HISS + transition-state theory with a kT/h prefactor run on a Si dangling bond (backed by two Si and one O) near the interface of HfSiO4 on Si(001), 0.6 Å into the Si from interface 2, the lower (001) face of Si against HfSiO4, total charge 0, reaction: Si-Cl + H2O → Si-OH + HCl (remark: one path at one site in one model; the molecule starts bonded to another atom; more than one step, with one saddle converged; not checked against measurements) finished: log10(kf/s⁻¹) with zero-point energy correction at 125 °C = -5.8, log10(kf/s⁻¹) with zero-point energy correction at 400 °C = 2.1